Calculated properties

Fe2NiCu [P4mm, no. 99]
functional: r²SCAN
zz component of the Ni electric-field-gradient tensor in its principal axis system: 0.78 ×10²¹ V/m²
EFG asymmetry parameter η at the Ni site: 0.00
Ni quadrupolar coupling magnitude: 3.07 MHz
frequency of the uppermost Ni NQR line: 1.54 MHz
zz component of the Cu electric-field-gradient tensor in its principal axis system: -0.39 ×10²¹ V/m²
EFG asymmetry parameter η at the Cu site: 0.00

Mg2TiPd3 [Cmmm, no. 65]
functional: r²SCAN
zz component of the Ti electric-field-gradient tensor in its principal axis system: 0.33 ×10²¹ V/m²
EFG asymmetry parameter η at the Ti site: 0.20
Ti quadrupolar coupling magnitude: 1.98 MHz
frequency of the uppermost Ti NQR line: 0.422 MHz